In4TeSeS2 [R3m] | r2SCAN+D3(BJ) | lattice constant a: 4.027 Å | lattice constant c: 50.37 Å | density: 5.142 g/cm³ | mean distance to the nearest neighbour: 2.637 Å
Cd3Zn3Se2Te4 [Cm] | Stillinger-Weber (force field) | volume: 29.0 Å³ per atom